Rh2WO6 (space group P42/mnm, tetragonal), electrons
functional: r2SCAN + spin-orbit coupling
remark: The undoped crystal's own electrons and holes change the coefficient by 10 μV/K or more up to 10¹⁹ per cm³ at 300 K, up to 10²⁰ at 600 K and up to 10²⁰ at 900 K, and the second set's often at heavier doping and lower temperature too. Those values hang on the gap, and on giving electrons and holes the same relaxation time. r2SCAN usually makes a gap too narrow. HSE06 gives these bands a gap of 1.21 eV
maximum PF/τ at 600 K with a Seebeck coefficient of at least 100 μV/K in magnitude: 14 ×10¹⁰ W/(m K² s)